With r2SCAN, we obtain for orthorhombic Ba9As2Se6 in #63 a net magnetic moment of 0.0 μB/atom.